Calculated properties

Q: What does PET-MAD-S 1.6 (machine-learned potential) give for cubic Ge4TeS3 in No. 221 (remark: doubtful: the cell and its end members may not have kept one structure)?
A: The energy relative to the composition-weighted average of GeS and GeTe in their Fm-3m forms is 78.24 meV per atom.

Q: What does PBEsol give for Ge2TeS in P4/mmm (remark: doubtful: the cell and its end members may not have kept one structure)?
A: The energy relative to the composition-weighted average of GeS and GeTe in their Fm-3m forms is 108.1 meV per atom.